Q: What does HSE06 hybrid DFT give for copper at the silicon position in 4H-SiC (Si_h site, net magnetic moment 1 μB when the charge is -2 and 0 μB when it is -3) (remark: such values missed their lab check)?
A: The E_rel (q = -2, from the q = -3 geometry) is 0.26 eV, the Huang–Rhys factor S for relaxation in charge state -2 from the geometry of charge state -3 is 3.1, the effective phonon energy at charge -2, -2/-3 configuration coordinate is 71 meV, the E_rel (q = -3, from the q = -2 geometry) is 0.26 eV, the Huang–Rhys factor S for relaxation in charge state -3 from the geometry of charge state -2 is 3.1 and the effective phonon energy at charge -3, -2/-3 configuration coordinate is 73 meV.

Task: estimate the scalar-relativistic ωB97M-V result for the Si–Co pair (neutral atoms, isolated) (state: lowest found, energy reference: free atoms) (remark: not checked against measurements).
Answer: E_int at R = 1.8 Å -1.321 eV and E_int at R = 2 Å -2.005 eV

Q: What does rev-vdW-DF2//r2SCAN+rVV10 give for the reaction HBr(g) → Br(surface) + 1/2 H2(g) on initially bare Al(110), after adsorbing 1.1 Br per nm² (0.90 nm² cell) (remark: r2SCAN+rVV10 missed its lab check)?
A: The integral reaction energy at this coverage, averaged from zero coverage is -1.58 eV.

Task: estimate the ωB97X-D3(BJ) result for gaseous NiCl(NH2)⁻ (doublet, anion of: amidochloronickel).
Answer: ZPVE 0.659 eV, minimum harmonic frequency ω_min 105 cm-1 and highest harmonic frequency ω_max 3642 cm-1

Q: What does rev-vdW-DF2//r2SCAN+rVV10 give for tricarbonyl(trimethylenemethane)ruthenium adsorbed on a full inhibitor layer of C6H6 (bound by C6H6 → C6H6*; 2.5 per nm²), less one molecule per cell, on clean (0001) facet of Ru (1.57 nm² surface unit cell) (remark: not checked against measurements)?
A: The E_ads of the molecule (negative = bound) is -3.50 eV.

Task: estimate the r2SCAN meta-GGA result for iron at the germanium position in quartz-type GeO2.
Answer: μ_Fe in the PAW sphere at defect charge state q = 0 3.27 μB and μ_Fe in the PAW sphere at defect charge state q = -1 4.05 μB

Q: What does ωB97M-V//ωB97X-D3(BJ) give for the gas-phase ion-pair formation e⁻ + LaCl2(NHMe) → LaCl2⁻ + NHMe⁺ (rearranged) + e⁻ (remark: not checked against measurements)?
A: The minimum energy thermochemically required for the reaction at 0 K is 8.66 eV.

Q: What does r2SCAN meta-GGA give for a Zn atom (bonded to 4 O; 3.02 Å from the defect) at an O vacancy holding two H (charge 0; as two H on metals; the missing O was bonded to 2 In and 1 Ga; nearest metals Ga at 1.7 Å, In at 2.0 Å, In at 2.4 Å, Ga at 3.3 Å and Zn at 3.8 Å) in amorphous InGaZnO4 of low density (4.75 g/cm³) (remark: such values missed their lab check; a learned potential made the glass)?
A: The ⁶⁷Zn quadrupole coupling constant (C_Q) is 30.9 MHz and the asymmetry parameter of the nuclear quadrupole interaction is 0.30.

Q: What does r2SCAN+rVV10 give for the (11-20) 180° domain wall in wurtzite MgTe (polarity boundary, armchair orientation) (remark: this method missed its lab check)?
A: The excess length normal to the domain wall is 9 pm.

Task: estimate the HSE06-D3//r2SCAN+rVV10 result for OH adsorbed on fluorinated monoclinic HfO2(-111), with 18.3 F per nm² (coverage 0.76 per nm², intact) (remark: not checked against measurements; the surface is metastable, as it has a lower form; a bond of the surface opens).
Answer: adsorption energy, negative when adsorption is favourable -0.70 eV

Q: What does a collision-limit estimate on ωB97M(2)//PBE0-D3(BJ) give for the gas-phase reaction V(NHtBu)4 → V(NHtBu)3 + NHtBu (remark: not checked against measurements)?
A: The log₁₀ of the upper-bound high-pressure-limit rate coefficient in s⁻¹ at 200 °C is -15.0, the log₁₀ of the upper-bound high-pressure-limit rate coefficient in s⁻¹ at 300 °C is -8.7 and the log₁₀ of the upper-bound high-pressure-limit rate coefficient in s⁻¹ at 400 °C is -4.2.

Q: What does PBE0-D3(BJ)//ωB97X-D3(BJ) give for the gas-phase protolysis CoCp(CO)2 + HCl → CoCl(CO)2 + CpH (remark: the same calculation in ωB97M-V missed its lab check on activation energies)?
A: The ΔH‡ (298 K, triplet path, vs. separated reactants) is 48.4 kJ mol⁻¹.

Q: What does RPBE ΔSCF on r2SCAN+rVV10 geometries give for a C atom (in C3H5O2; bonded to 2 H and 2 C) of reacted EtCOOH (split into C3H5O2 (on Ti) and H (on Ti)) on pristine TiN (100) facet (coverage = 0.86/nm2) (remark: not checked against measurements; other products may be lower; the hole is probably overscreened in this small cell; a charge-transfer final state, so the main line may lie higher)?
A: The core-level C 1s binding-energy shift (relative to C bonded to 2 H and 2 C in gaseous EtCOOH, after adding the adsorbate-free surface's work function) is -2.59 eV.

Q: What does scalar-relativistic r2SCAN give for the Ar–Mo pair (neutral atoms, isolated) (state: lowest found, energy reference: free atoms) (remark: not checked against measurements)?
A: The E_int at R = 2 Å is 3.223 eV, the E_int at R = 2.2 Å is 1.606 eV, the E_int at R = 2.4 Å is 0.823 eV, the E_int at R = 2.6 Å is 0.433 eV, the E_int at R = 2.8 Å is 0.230 eV and the E_int at R = 3 Å is 0.119 eV.

Q: What does HSE06 hybrid DFT give for CoLaSi3 (space group I4mm) (DFT-r2SCAN optimised crystal structure)?
A: The average Fermi velocity is 6.80 ×10⁵ m/s.

Task: estimate the rev-vdW-DF2 result for the elementary step MoI4* + SiCl3* → MoI3* + SiCl3I* on Si-terminated Mo3Si(110) (remark: this method missed its lab check).
Answer: activation energy Ea (reference: reactants adsorbed separately) 0.72 eV

Q: What does HSE06 hybrid DFT give for an indium vacancy in bixbyite In2O3 (space group Ia-3) (lowest-energy configuration for each charge state) (remark: not checked against measurements)?
A: The ∂E^f/∂ε_biax, (001) plane, tensile ε > 0, q = -3, EF = VBM is -108 meV/%, the dE_f/dε for uniaxial stress ∥ [110] (ε > 0 in tension, q = -3, EF = E_VBM, min. over orientations) is -63 meV/% and the maximum strain derivative of the defect formation energy over orientations, uniaxial tension along [110], charge state -3, Fermi level at the VBM is -10 meV/%.

Q: What does RPBE//rev-vdW-DF2 give for SiH2F2 on the mixed cobalt/silicon-terminated CoSi (100) surface (remark: the same calculation in rev-vdW-DF2 missed its lab check; some starts fell apart, so it may be short-lived)?
A: The surface binding energy of the adsorbate, Eb (negative if bound) is -0.66 eV and the formation energy relative to HF(g), SiH4(g) and H2(g) is -2.88 eV.

Q: What does rev-vdW-DF2//r2SCAN+rVV10 give for SnEt4 adsorbed on α-cristobalite SiO2(101) with 4.9 single silanols per nm² (coverage 0.61 per nm², intact) (remark: the same calculation in r2SCAN+rVV10 missed its lab check)?
A: The adsorption energy, negative when adsorption is favourable is -0.57 eV.

Task: estimate the HISS result for interstitial H2 in amorphous In-Zn-O (In:Zn = 1:5) (averaged over sites adjacent to voids, EF at the CBM, relative to H2 gas) (remark: a learned potential made the glass; not checked against measurements).
Answer: formation energy E_f of the intact H2 molecule with charge 0 0.45 eV

Task: estimate the harmonic transition-state theory on r2SCAN+rVV10//rev-vdW-DF2 result for CH3CC(O)CCHCHC* + O* → CH2CC(O)CCHCHC* + OH* on Ir(111) (remark: the same calculation in rev-vdW-DF2 missed its lab check on barriers).
Answer: base-10 logarithm of the per-site forward rate constant in s⁻¹ at 200 °C and unit coverages -0.2, base-10 logarithm of the per-site forward rate constant in s⁻¹ at 300 °C and unit coverages 2.2, base-10 logarithm of the per-site forward rate constant in s⁻¹ at 400 °C and unit coverages 3.8 and base-10 logarithm of the per-site reverse rate constant in s⁻¹ at 300 °C and unit coverages 2.6

Q: What does DFT (PBEsol) give for the Σ3 (112) symmetric tilt grain boundary about the [1-10] axis in CsCl-type NiAl, with S substituting for Al (1.24 at/nm² of solute) (remark: not checked against measurements)?
A: The segregation energy relative to the equivalent site in bulk NiAl (negative if bound), most stable site is -0.75 eV.

Task: estimate the LAK on r2SCAN geometries result for diamond-structure Si (Fd-3m) in which Bi replaces 0.463% of the atoms (N_Bi = 2.3×10²⁰ cm⁻³) (periodic neutral impurities, r2SCAN lattice of the undoped host, spin-orbit coupling neglected) (remark: not checked against measurements).
Answer: Ω_cell × rms electron–dopant matrix element Mkk′ for k and k′ 0.39 Å⁻¹ apart at 0.00 eV from the band edge 95 eV Å³

Task: estimate the ωB97M-V/C-PCM//B3LYP-D4 result for the aqueous cleavage of the Ti-N bond of Ti(OOH)(OH)2-NHTi(OH)3 (a cluster model of titanium nitride in peroxide) by water (hydrolyzed in pure water, 3 more waters included explicitly) (remark: this method missed its lab check; the change with temperature is unreliable; the metal has fewer neighbors than in many solids, so may react far more easily than its film; the metal may hold too few waters; ωB97M-V's barriers on metals are below measured ones; forms with a further bridge, which can be much lower, were left out).
Answer: per-bond log10 TST rate (rate in s⁻¹) in water alone at T = 80 °C 10.4 and per-bond log10 TST rate (rate in s⁻¹) in water alone at T = 160 °C 9.9

Task: estimate the B2GP-PLYP-D3(BJ)//ωB97X-D3(BJ) result for F⁺ fragment ion production via e⁻ + CF3CN → CF2CN + F⁺ + 2e⁻ in the gas phase (parent molecule: trifluoroacetonitrile) (remark: this method's mean absolute error is over its lab check's limit).
Answer: minimum energy thermochemically required for the reaction at 0 K 22.33 eV

Task: estimate the optB88-vdW//rev-vdW-DF2 result for the (102) surface of MoSi2 (space group I4/mmm) (outer planes as cut: Si/Si/Mo/Si at depths of 0.0/0.4/0.8/1.2 Å, axes: 3.2 × 3.2 × 7.9 Å) (remark: not checked against measurements).
Answer: E_surf (at mid-range chemical potentials) 2.47 J m⁻²

Task: estimate the r2SCAN meta-GGA result for C11b WSi2 (remark: not checked against measurements).
Answer: closed electron pockets, proportion of FS area 50 % and relative Fermi surface area of closed hole-like pockets 50 %

Q: What does ωB97X-D3(BJ) give for gaseous AlCl2(NMe2)⁻ (doublet, anion of: dichloro(dimethylamido)aluminium)?
A: The ZPVE is 2.296 eV.

Q: What does r2SCAN meta-GGA give for a Ga atom (bonded to 5 O at 1.84 to 2.28 Å) in amorphous-phase Ga2O3 (pristine, quenched model 1) (remark: such values missed their lab check; a learned potential made the glass; the sign means little, as η is near 1)?
A: The ⁷¹Ga quadrupolar coupling constant C_Q is -21.5 MHz and the asymmetry parameter of the nuclear quadrupole interaction is 0.95.

Task: estimate the r2SCAN+rVV10 result for a shorted capacitor of wurtzite AlN (0001) between Al(110) electrodes (8 cation planes thick, fcc Al strained to fit the film, abrupt single-domain model, planes counted from the interface that the polarization points away from) (remark: not checked against measurements).
Answer: cation ⟨q_Bader⟩ in cation layer 7 2.39 e and cation ⟨q_Bader⟩ in cation layer 8 2.15 e

Q: What does LC-ωPBE-D3(BJ)/SMD//B3LYP-D4 with no outer waters give for the reaction [Al(HO2)(H2O)5]²⁺ + HO2⁻ ⇌ [Al(HO2)2(H2O)4]⁺ + H2O in aqueous solution (ligand, in any protonation state: peroxide) (remark: the same calculation in ωB97M-V/SMD missed its lab check; the method's mean absolute error on like measurements is 8.8 log units)?
A: The log stability constant (log₁₀ K) at 25 °C is 16.1.

Task: estimate the HSE06 ΔSCF on r2SCAN+rVV10 geometries result for an Al atom (in C4H10AlO; bonded to O and C, and to Cl of the surface) of reacted AlMe2(OiPr) (split into C4H10AlClO (with Cl from the slab, with no bond to the surface) and CH3 (on Si)) on Si(100)-(2×1):Cl with Cl–Si–Si–Cl dimers (coverage = 0.85/nm2) (remark: not checked against measurements; other products may be lower).
Answer: Al 2p3/2 binding energy shift vs. gaseous dimethylaluminum isopropoxide (reference Al bonded to O and 2 C) 0.17 eV